First-principles data

- (111) surface of iridium with 25% of its fcc hollows occupied by oxygen in a 2×2 superstructure, C atom (bonded to H, 2 C and Mg; one of 5 alike) of intact adsorbed MgCp2, coverage 0.98 × 10¹⁴ cm⁻²: RPBE ΔSCF on r²SCAN+rVV10 geometries (remark: its lab check passed, but had no case like this; partly dissociated, with a bond stretched by over 18%) C 1s binding energy (referenced to the Fermi level, calibrated to one measured line) 283.85 eV
- an isolated pair of neutral Be and Fe atoms, lowest electronic state found, classical scattering by the repulsive part of the potential, by centre-of-mass energy: scalar-relativistic r²SCAN (remark: not checked against measurements) momentum-transfer cross section at 100 eV 1.63 Å², momentum-transfer cross section at 300 eV 0.878 Å², momentum-transfer cross section at 1000 eV 0.366 Å², momentum-transfer cross section at 3000 eV 0.145 Å²
- gaseous Ir(PF3), name: (trifluorophosphine)iridium: CCSD(T)//ωB97X-D3(BJ) (remark: not checked against measurements) ionisation energy (vertical) 8.68 eV, adiabatic ionization energy (AIE) 8.40 eV
- InGaZnO4 (amorphous, quench rate = 270 K/ps), Zn atom (bonded to 4 O and 1 H; to 4 O without the defect; 2.10 Å from the defect) at interstitial H (charge -1; as H on metal; nearest metals Zn at 1.7 Å, In at 2.0 Å, Zn at 2.1 Å, Ga at 2.7 Å and Ga at 3.4 Å): r2SCAN meta-GGA (remark: not checked against measurements; a learned potential made the glass; usually not the lowest form at this charge; without the cell's charged background, about 0.2 eV higher per unit of positive charge; with the core hole its sign may differ) initial-state contribution to the Zn 1s binding energy shift from the average over Zn atoms in the defect-free film -0.07 eV, initial-state zinc 1s core-electron binding energy minus that of the same atom without the defect 0.06 eV
- gas-phase EI fragmentation RhCl2 + e⁻ → [RhCl]⁺ + Cl + 2e⁻: r²SCAN-D4//ωB97X-D3(BJ) (remark: not checked against measurements) 0 K thermochemical limit for the reaction 12.25 eV
- TiO2:Al (rutile, 2 Al_Ti + 1 V_O in 8 f.u.), lowest arrangement found, (101) film at 0% biaxial strain, space group Cm, the ideal rutile cell's axes: PBEsol on r²SCAN+rVV10 geometries (remark: not checked against measurements) average Born effective charge of Al along the a axis 3.45 e, bb component of the Born effective charge tensor averaged over Al sites 3.45 e, mean Z*cc(Al) 3.51 e, average Born effective charge of Ti along the a axis 5.19 e, bb component of the Born effective charge tensor averaged over Ti sites 5.19 e, mean Z*cc(Ti) 6.38 e
- gas-phase dissociation ZnCl(dmp) → ZnCl + dmp, dmp: 3-dimethylaminopropyl: PBE0-D3(BJ)//ωB97X-D3(BJ) (remark: not checked against measurements) energy required to break the bond at T = 0 K 3.44 eV
- an isolated pair of neutral C and Pd atoms, lowest electronic state found, relative to the separate atoms: scalar-relativistic r²SCAN (remark: not checked against measurements) interaction energy at a separation of 1 Å 29.03 eV, interaction energy at a separation of 1.1 Å 14.78 eV, interaction energy at a separation of 1.2 Å 6.423 eV, interaction energy at a separation of 1.3 Å 1.494 eV, interaction energy at a separation of 1.4 Å -1.347 eV, interaction energy at a separation of 1.5 Å -2.879 eV
- 4H-silicon carbide, Cl on the C site neighboring a missing Si atom, 4H polytype, charge +1, spin 1, on the hexagonal site of Si and the quasi-cubic site of C, about Cs symmetry, nucleus: Si with 4 C at 1.83 to 1.91 Å, 1.83 Å from the atom with the most spin, mean of 2 alike: DD-PBE0 on HSE06 geometries (remark: the isotropic part lacks core polarization) ²⁹Si isotropic hyperfine coupling constant 12.5 MHz, anisotropic ²⁹Si hyperfine constant b (A∥ = a + 2b) -0.07 MHz
- body-centered cubic niobium metal, v_Nb migration, path: a nearest-neighbour hop: r2SCAN meta-GGA (remark: an unconfirmed saddle; the same calculation in PBEsol missed its lab check) lowest principal value of the migration dipole tensor, P_saddle − ⟨P_ground⟩ with the ground state averaged over its orientations (positive when it dilates the lattice) -7.0 eV, intermediate principal value of the saddle-point elastic dipole tensor relative to the orientation-averaged ground state (positive = expansive) 2.9 eV, ΔP_max, largest principal elastic dipole of the transition state after subtracting the orientation-averaged ground-state dipole (positive for dilatation of the crystal) 2.9 eV
- (0001)-oriented wurtzite Al0.67Sc0.33N between shorted (001)-oriented vanadium electrodes, 8 cation planes thick, ordered alloy with zigzag chains of the rarer cation, bcc V strained to fit the film, single domain, planes counted from the interface that the polarization points away from: r²SCAN+rVV10 (remark: not checked against measurements; the electrode is strained by up to 5.4%; an interface reacted) out-of-plane polar cation–anion displacement in cation layer 7 0.47 Å, out-of-plane polar cation–anion displacement in cation layer 8 -0.32 Å
- gaseous Se(vinyl)2, name: divinylselenium: ωB97X-D3(BJ) Se–C interatomic distance (central atom to ligand) 1.894 Å, C–Se–C angle 99 °
- dimolybdenum nitride (Mo2N) in #141, vacancy-mediated migration of Al, Mo sublattice, paired with V_Mo, rich limits at the elemental references or the onset of spontaneous vacancy formation, other compounds not considered: r2SCAN meta-GGA (remark: this method missed its lab check; the host's order may not be its lowest; the perfect host can distort, which makes this less sure; may not be converged with the cell's size; diffusion in real samples may be far faster) Q with thermal equilibrium vacancies (Mo-rich limit) 2.79 eV, Q with thermal equilibrium vacancies (N-rich limit) 2.77 eV
- a vacancy of Mo beside an adatom of H in free-standing monolayer 2H-MoSe2: rev-vdW-DF2 (remark: not checked against measurements) E_bind (neutral defects, positive if bound) 2.04 eV
- aqueous cleavage of the Hf-O bond of Hf(OH)3-OTi(OH)3 (a cluster model of doped or mixed HfO2) by HCl, 3 more waters included explicitly, 1 mol dm⁻³ etchant with its components already associated, metal first takes up the new ligand: ωB97M-V/C-PCM//B3LYP-D4 (remark: this method missed its lab check; includes the metal's uptake of water; the metal may hold too few waters; forms with a further bridge, which can be much lower, were left out) reactant-complex free energy at 25 °C, referenced to the free reactants -117.0 kJ mol⁻¹, ΔG‡(TS1) vs. separated reactants (Hf–Cl formation, 25 °C) -76.5 kJ mol⁻¹, Gibbs free energy of the first intermediate (bond intact, new non-water ligand on the metal) relative to the separated reactants at 25 °C -122.6 kJ mol⁻¹, Gibbs free energy of the second transition state (H transfer) relative to the separated reactants at 25 °C -71.8 kJ mol⁻¹, second-intermediate free energy referenced to the free reactants (bond not yet broken, entering group other than water bonded to the metal, 25 °C) -86.5 kJ mol⁻¹, Gibbs energy ΔG of the Hf–O bond-breaking transition state TS3 at 25 °C referenced to infinitely separated reactants -27.6 kJ mol⁻¹
- lanthanum- and gallium-doped Pca2_1 Hf0.5Zr0.5O2 with the two dopants on 6.25% and 6.25% of the cation sites respectively and 3.12% of the O sites vacant for charge compensation, mechanically free, single Hf14Zr14La2Ga2O62 SQS, monodomain, long axis as 1, polarization as 3, sign of P taken from the fluorite reference: HSE06 hybrid DFT (remark: not checked against measurements) stiffness matrix element C44 81 GPa, stiffness matrix element C55 65 GPa, stiffness matrix element C66 96 GPa
- first transition state in the aqueous cleavage of the Ga-As bond of Ga(OH)2(H2O)-AsH2 (a cluster model of GaAs) by acid hydrolysis with H3O⁺, no further explicit waters, etchant at 1 mol/L, hydrolysis; at this point: H transfer: B3LYP-D4/C-PCM Ga–As distance to the leaving group 2.426 Å, modulus of the imaginary frequency ωi 1037 cm-1
- a-Al2O3 with an OH site density of 7.2 sites/nm², reaction O-H* + MoO2Cl2 → O-MoO2Cl* + HCl at a full inhibitor layer of tris(dimethylamino)(methyl)silane (bound by SiMe(NMe2)3 + H* → SiC5H15N2* + C2H7N; 1.8 per nm²), less one molecule per cell,, supercell area 1.11 nm², p_gas = 10 Pa: transition-state theory on rev-vdW-DF2//r²SCAN+rVV10 (remark: not checked against measurements; one patch of a glass that a learned potential made; other bonds change too; the slab has a lower form; with estimated vibrations) Arrhenius Ea of the reaction from the adsorbed state at 400 °C 0.39 eV, log10 of the forward rate constant from the adsorbed state (s⁻¹) at 400 °C 10.3, log10 of the backward rate constant (s⁻¹) at 400 °C 8.6, EA (Arrhenius) for volatile product desorption at 400 °C 0.67 eV, log10[k_des(product) (s⁻¹)] at 400 °C 10.6, lg of the reactive collision probability at the surface at 400 °C 0.0
- monoclinic hafnium dioxide, N on the O site neighboring Sr on the Hf site, charge +3, at a 3-fold site of O, C1 symmetry, local vibrational mode: the 2nd highest of 2, mainly a stretch of O-N: HSE06 at r²SCAN's lattice (remark: its lab check passed, but had no case like this) harmonic frequency ω 1323 cm-1
- YAl3N4 in Cm, Ni on Al's site, an ordered alloy, on the 2a site with 4 N neighbours at a mean 1.96 Å: HSE06 hybrid DFT (remark: this method missed its lab check) lowest stable defect charge state -2 e
- gaseous GaMe3(PH3), name: trimethyl(phosphine)gallium: binary-encounter-Bethe (BEB) theory on Hartree-Fock orbitals with an ωB97M-V threshold (remark: not checked against measurements) total electron ionization (EI) cross-section maximum 17.3 Å², peak position of the electron-impact ionization cross section 70 eV
- the gas-phase ion-pair formation e⁻ + Zn(nPr) → Zn⁺ + nPr⁻ + e⁻: CCSD(T)//ωB97X-D3(BJ) (remark: not checked against measurements) 0 K thermochemical limit for the reaction 9.98 eV
- HfCl4 adsorbed on bare Ru(10-10), coverage 1.09 per nm², intact: r²SCAN+rVV10 (remark: this method missed its lab check) Ead (negative values indicate attraction to the surface) -4.49 eV
- α-cristobalite SiO2(101) surface with 4.9 single silanol groups per nm², surface O atom (bonded to H, and to C of the adsorbate; accepting an H bond from O, donating an H bond to O; 1.0 Å above the adsorbate-free surface's top heavy atom) beside reacted C2H2 (turned into C2H3O (with OH from the slab, on Si)), coverage 0.61 × 10¹⁴ cm⁻²: r²SCAN+rVV10 (remark: other products may be lower) oxygen–hydrogen bond length 0.98 Å, interatomic distance of the O-C bond (substrate to adsorbate) 1.36 Å, donated H-bond length (H···O) 1.81 Å, acceptor···H separation in the H bond accepted from O–H 1.83 Å